First-principles data

HSE06 on r2SCAN geometries gives an O atom (bonded to 4 In; 3.06 Å from the defect) at an O vacancy holding one H (charge +1; as H on metal; the missing O was bonded to 4 In; nearest metals In at 2.1 Å, In at 2.2 Å, In at 2.6 Å, In at 3.0 Å and In at 3.5 Å) in amorphous indium zinc oxide with an atomic In:Zn ratio of 2:1 (remark: such values missed their lab check; a learned potential made the glass) a ¹⁷O quadrupolar coupling constant C_Q of -2.22 MHz.